First-principles data

Crystal; Symmetry; System; Theory; Result
cubic Co2TiGa; Fm-3m, cubic; -; r2SCAN; "G 110 GPa; modulus of elasticity in tension 274 GPa"
tetragonal GdPa4N5; P4/nmm, tetragonal; -; r2SCAN; "G 102 GPa; modulus of elasticity in tension 265 GPa"
tetragonal BaMgSi2O6; I4/mmm, tetragonal; NM calculation; r2SCAN+rVV10; "G 24.3 GPa; modulus of elasticity in tension 66.8 GPa"
monoclinic CsInBiSb; Pc, monoclinic; -; r2SCAN+rVV10; "G 8 GPa; modulus of elasticity in tension 21 GPa"
HgThSe2; R-3m; -; r2SCAN+rVV10; "G 11 GPa; modulus of elasticity in tension 28 GPa"
tetragonal ReGaSi; P4/nmm, tetragonal; -; PBE; "G 153 GPa; modulus of elasticity in tension 365 GPa"
cubic Hf3Pt; Pm-3n, cubic; -; PBE; "G 39.1 GPa; modulus of elasticity in tension 107 GPa"
hexagonal MgAu2Ga; P63/mmc, hexagonal; -; PBE; "G 34 GPa; modulus of elasticity in tension 90 GPa"
tetragonal Y5Mg3; P4/mmm, tetragonal; -; PBE; "G 22 GPa; modulus of elasticity in tension 55 GPa"
hexagonal LaOs3BeB; P63/mmc, hexagonal; -; r2SCAN; "G 71 GPa; modulus of elasticity in tension 192 GPa"
tetragonal Ra2HfWO6; I4/mmm, tetragonal; -; r2SCAN+U; "G 83 GPa; modulus of elasticity in tension 214 GPa"
rhombohedral LaCl (lanthanum monochloride); R-3m, rhombohedral; -; r2SCAN+rVV10; "G 12 GPa; modulus of elasticity in tension 32 GPa"
cubic Laves phase ScCo2; -; NM calculation; r2SCAN; "G 72 GPa; modulus of elasticity in tension 189 GPa"
tetragonal K2CuPdCl5; P4/mmm, tetragonal; -; r2SCAN; "G 10 GPa; modulus of elasticity in tension 27 GPa"
Gd2Re3Ru; P63/mmc; -; r2SCAN; "G 46 GPa; modulus of elasticity in tension 128 GPa"
MgMn(HF2)2F2; P21/c; -; r2SCAN+U; "G 23 GPa; modulus of elasticity in tension 48 GPa"
cubic Li6MgMoO6F2; Fm-3m, cubic; -; r2SCAN; "G 97 GPa; modulus of elasticity in tension 234 GPa"
MgB4; Pnma; -; PBE; "G 113 GPa; modulus of elasticity in tension 274 GPa"
cubic Ni2VGa; Fm-3m, cubic; -; PBE; "G 35 GPa; modulus of elasticity in tension 100 GPa"
orthorhombic KFe2Se3; Cmcm, orthorhombic; -; r2SCAN; "G 10 GPa; modulus of elasticity in tension 25 GPa"
SrPd2Sb2; P4/nmm; -; r2SCAN+rVV10; "G 20 GPa; modulus of elasticity in tension 57 GPa"
orthorhombic NaCaAs; Pnma, orthorhombic; -; r2SCAN+rVV10; G 14 GPa
antifluorite disodium oxide; -; -; PBE; "G 30.3 GPa; modulus of elasticity in tension 74 GPa"
hexagonal YCuGe; P63/mmc, hexagonal; -; r2SCAN; "G 60.1 GPa; modulus of elasticity in tension 149 GPa"